* Sn2O3 in C2/m: r2SCAN and r2SCAN+rVV10 total (electronic + ionic) dielectric constant 10.5
* YSbS3 in P21/m, #11: r2SCAN and r2SCAN+rVV10 total (electronic + ionic) dielectric constant 26.7